DFT results

[DD-RSH-CAM] Ga₂AlP₃ (gallium aluminum phosphide) [C222, No. 21], at the lattice parameters of Ga₂AlAs₃: computed band gap = 2.13 eV
[vdW-DF3-opt2] alpha-carbon monoxide [P2₁3, No. 198], at p = 0.5 GPa: computed band gap = 5.59 eV